HSE06 run on SrCaHf2O6 [Pmc21, No. 26] finished: calculated band-gap energy = 6.00 eV
HSE06 run on YTiNi4Ga2 [P-6m2], on the lattice of YScNi4Ga2 finished: calculated band-gap energy = 0.00 eV
HSE06 run on WRu3Al2 [P4/mmm], +2% biaxial strain in the (100) plane finished: cell volume per atom = 14.0 Å³ per atom
PET-OMat-S (machine-learned potential) run on Ru2Ni2Co [Immm, No. 71] finished: compression modulus = 224 GPa
optPBE-vdW run on Ca2InSbO6 [C2/m, No. 12], biaxial ε∥ = +0.8%, (100) plane finished: cell volume per atom = 13.3 Å³ per atom
HSE06 run on HfZr2Zn3 [P4/mmm, No. 123] finished: electronic density of states near the Fermi level (within about 0.2 eV) = 0.196 states/eV per atom, G_Hill = 53.98 GPa, E_VRH = 139.7 GPa, single-crystal elastic constant C11 = 149.8 GPa, single-crystal elastic constant C12 = 94.96 GPa, single-crystal elastic constant C13 = 94.96 GPa
SCAN run on Ir3Ga [P4/mmm, No. 123] finished: electronic density of states near the Fermi level (within about 0.2 eV) = 0.649 states/eV per atom, mean Fermi speed = 5.097 10⁵ m/s
MS-B86bl run on Hf3Si [Pm-3m] finished: mean Fermi speed = 3.733 10⁵ m/s